Simulation summary

Task: estimate the DFT (PBEsol) result for the (100) surface of Zr2O3 (P-4m2).
Answer: surface energy 1.8 J/m2

Task: estimate the DFT (r2SCAN) result for MoIrPd (P2/m).
Answer: calculated density 14.77 g cm⁻³, decomposition energy ΔEd (compound minus competing phases) 23 meV per atom, cohesive energy Ec 5.84 eV per atom and electronic DOS g(EF) 0.89 per eV per atom

Task: estimate the hybrid DFT (HSE06) result for BaMg2Cl6 (P-31m).
Answer: calculated bandgap energy 6.8 eV

Task: estimate the r2SCAN+rVV10 result for orthorhombic yttrium tritelluride (Cmcm, No. 63).
Answer: calculated density 6.50 g cm⁻³, decomposition energy ΔEd (compound minus competing phases) -26 meV per atom, cohesive energy Ec 4.03 eV per atom and electronic DOS g(EF) 0.20 per eV per atom